compound	system	theory	remark	Bader charge of Ru (ground state) [e]	Bader charge of Ru (with the core hole, counting its charge) [e]
O-precovered Ru(0001) (0.25 ML, hcp sites, 2×2)	surface Ru atom (bonded to H, O and 9 Ru; 1.2 Å below the adsorbate-free surface's top heavy atom; one of 2 alike) beside reacted SiH2I2 (split into HISi (on O and Ru), H (on Ru) and I (on Ru)), coverage 0.99 per nm²	r²SCAN on r²SCAN+rVV10 geometries	other products may be lower	0.29	-0.03